* monoclinic YBa3N3 (P2_1/m, #11): DFT (r2SCAN) ΔH_f -0.86 eV atom⁻¹
* Cu2ZrGeO6 (P-1): DFT (r2SCAN) ΔH_f -1.94 eV atom⁻¹
* hexagonal Co3Fe3LiP4 (P-6m2, #187): DFT (r2SCAN) magnetic moment 0.00 μB per atom
* V6InGa (P4/mmm), (112) surface: DFT (r2SCAN) work function φ 4.53 eV
* Ni2Al6O11 (P-3): r2SCAN+U atomic volume 8.7 Å3/atom
* tetragonal GaPd6Hf(100) slab (P4/mmm, #123): DFT (r2SCAN) surface energy γ 1.56 J/m^2
* tetragonal ZrHfFeS5 (P4/nmm, #129): r2SCAN+rVV10 atomic volume 19.4 Å3/atom
* Nb2W6Mn (P-3m1), (10-13) surface: DFT (r2SCAN) work function φ 4.71 eV
* Sr5Sn2Ge (I4/mmm): DFT (r2SCAN) atomic volume 39.3 Å3/atom
* monoclinic ZrPtAg2O5 (C2/m, #12): DFT (r2SCAN) atomic volume 15.7 Å3/atom
* orthorhombic ZrO2 (Cmcm, #63): DFT (r2SCAN) bulk modulus B_0 80 GPa; vs measured: ZrO2 (phase not stated): bulk modulus 212 GPa
* trigonal CaBr2O6 (P-3, #147): diffusion Monte Carlo on cohesion (with LDA's fixed nodes, against r2SCAN+rVV10) change in cohesive energy on going from DFT to diffusion QMC -0.27 eV atom⁻¹